Calculated properties

1. AuSn2Sb2 in No. 15: PBEsol min. internuclear distance 2.842 Å
2. TiTaSi4 in No. 13: PBEsol min. internuclear distance 2.490 Å
3. AgPS3 in No. 12: PBE min. internuclear distance 2.017 Å
4. monoclinic AlNbO4: PBE min. internuclear distance 1.801 Å
5. Pb6SSe2Te3 in No. 12: PBEsol min. internuclear distance 2.987 Å
6. Ru2CuAl6 in No. 12: r2SCAN min. internuclear distance 2.553 Å
7. defect stannite ZnGa2S4(1 0 1) surface, 4.7 Å film: r2SCAN (remark: doubtful) min. internuclear distance 2.126 Å
8. Y2Sc2InN5 in No. 12: PBE min. internuclear distance 2.243 Å
9. Ta5Nb in No. 10: PBEsol min. internuclear distance 2.825 Å
10. Ga2GeSiO7 in No. 8: PBE min. internuclear distance 1.610 Å
11. YNbO4 in No. 13: PBEsol min. internuclear distance 1.857 Å
12. Cu3Al2 in C2/m: PBE min. internuclear distance 2.571 Å
13. Nb2W2Mo in No. 12: LDA min. internuclear distance 2.665 Å
14. Ge2STe in No. 8: PBE min. internuclear distance 2.493 Å
15. PdNi3GeSi in P21/m: PBE min. internuclear distance 2.318 Å
16. RuRh5 in No. 12: PBEsol min. internuclear distance 2.645 Å
17. PtPdTe4 in No. 14: PBEsol min. internuclear distance 2.712 Å
18. PdTeSe in C2/m: PBE min. internuclear distance 2.569 Å
19. Ti2SiGe in No. 12: PBEsol min. internuclear distance 2.569 Å
20. Ga3AlPAs3 in No. 8: r2SCAN min. internuclear distance 2.369 Å
21. TiTaGe2Si2 in No. 5: r2SCAN min. internuclear distance 2.555 Å
22. Ru3Co4 in No. 12: LDA min. internuclear distance 2.428 Å
23. Cs2O in R-3m, (11-20) surface, 6.4 Å film: PBE (remark: doubtful) min. internuclear distance 2.552 Å
24. Be3Zn3S4Se2 in No. 8: PBE min. internuclear distance 2.091 Å
25. BiSb in No. 11: PBE min. internuclear distance 2.951 Å
26. In3Ga2P3As2 in No. 8: PBE min. internuclear distance 2.404 Å
27. WTiO4 in No. 14: PBE min. internuclear distance 1.984 Å
28. B2NAs in No. 12: PBE min. internuclear distance 1.443 Å
29. Cr3S4-type Co3Se4: PBE min. internuclear distance 2.342 Å
30. Hf2GaSi in Pmn21: PBEsol (remark: doubtful) min. internuclear distance 2.468 Å
31. MgSb2 in No. 11: PBEsol min. internuclear distance 2.922 Å
32. HfZrO4 in No. 11: PBE min. internuclear distance 2.062 Å